At the hybrid DFT (HSE06) level, Ti2Sn2Au3AgTe8 (space group C2, #5) (remark: doubtful: it includes the strain energy of another functional's geometry) shows an energy relative to the composition-weighted average of Ag2SnTiTe4 and Au2SnTiTe4 in their Fmm2 forms of 0.148 meV/atom.